Simulation summary

LAK ΔSCF on r2SCAN geometries predicts that an Al atom (bonded to 5 O at 1.80 to 1.91 Å; 3.9 Å into the amorphous Al2O3 from the electrode's outer plane) in a stack of metal-insulator-metal structure with Ru(0001) electrodes and an amorphous Al2O3 dielectric (remark: atoms' shifts narrowly missed their lab check; one small model of the interface; the stack has a lower, rebuilt form; the shift's zero is unsure by a few tenths of an eV; the frozen core made Al's shifts 12% off in test molecules) has a core-level shift (CLS) of Al 2p from its mean binding energy in amorphous Al2O3 between 3 and 5.5 Å from the metal of -0.30 eV.

HSE06 hybrid DFT predicts that ZrO2:Ba (9.38 cat%) in the monoclinic P21/c phase with compensating V_O on 4.69% of sites (stress-free, Zr29Ba3O61 SQS supercell, one configuration) has a mean strain-clamped static permittivity, electronic plus ionic of 20.7, a lowest principal static κ at fixed strain of 17.7, a median principal value of the static relative permittivity tensor, constant strain of 22.0 and a maximum principal value of the clamped static dielectric tensor (constant strain) of 22.3.

LAK on r2SCAN geometries predicts that an O atom (bonded to 2 Ga and 1 Zn; 3.32 Å from the defect) at an O vacancy (charge 0; the missing O was bonded to 1 In and 2 Ga; nearest metals In at 1.4 Å, Ga at 2.0 Å, Ga at 2.5 Å, Zn at 3.5 Å and Ga at 3.5 Å) in amorphous phase of In-Ga-Zn-O with 2:3:1 cation stoichiometry (remark: such values missed their lab check; a learned potential made the glass) has a ¹⁷O quadrupolar coupling constant C_Q of 5.15 MHz.

DFT (PBEsol) gives the Si-decorated bcc Mo Σ11(113)[1-10] symmetric tilt GB (solute concentration per unit boundary area: 1.01 nm⁻²) (remark: the same calculation in r2SCAN missed its lab check) a segregation energy at the most stable site, relative to the most stable site in bulk Mo (negative = bound) of -1.25 eV.